First-principles data

ordered Hg$_{0.25}$Cd$_{0.5}$Zn$_{0.25}$O(11-20) slab in P3m1, 6.9 Å film by GGA-PBEsol -> VBM depth below vacuum 5.80 eV
FeSi-type ruthenium monosilicide, neutral Si vacancy defect (Vac$_{Si}$), 32-atom cell, Ru-rich by PET-OMAD-S+D3(BJ) (machine-learned potential) -> formation energy 2.00 eV
monoclinic caustic soda in P2$_{1}$/m, F replacing O (F$_{O}$), 1 in 8 by DFT-LDA (remark: doubtful) -> cell spin magnetic moment 0.125 μB, largest on-site spin moment 0.008 μB
Sn$_{3}$Te$_{2}$(010) slab in P2$_{1}$/m, 4.0 Å film by GGA-PBEsol -> VBM depth below vacuum 4.68 eV